First-principles data

Formula	Space group	Case	Method	Remark	Result
orthorhombic PbSnSSe	Amm2	-3% uniaxial strain along [100]	r²SCAN+rVV10	-	mean atomic volume 26.0 A^3/atom
orthorhombic Al₃BP₂As₂	Pmm2	-	DFT-LDA	-	calculated energy band gap 0.57 eV
hexagonal disodium carbonate	-	+4.5% biaxial strain in the (0001) plane, other dimensions held	WC	-	conduction-band effective mass 0.61 m_e
In4PSb3	P3m1	-1.6% biaxial strain in the (0001) plane	r2SCAN meta-GGA	-	average DOS within approximately ±0.2 eV of the Fermi level 0.033 states/eV per atom
tetragonal GaAlSb₂	P4̄m2	+3% uniaxial strain along [110]	DFT (PBE)	-	mean atomic volume 30.4 A^3/atom
trigonal Bi₂SbSe₃	P3m1	+2% biaxial strain in the (0001) plane, other dimensions held	PET-OMAD-S+D3(BJ) (machine-learned potential)	-	E(ε) − E(0) 6.763 meV/atom; mean in-plane stress σ_∥ (positive = tensile) 1.944 GPa
cubic Na₃RbF₄	Pm3̄m	-	PBE+D3	doubtful	hole eff. mass (directional harmonic avg.) 1.638 m_e
HfZr2TiO8	Pm	-	DFT (PBE)	-	conduction-band effective mass 1.26 m_e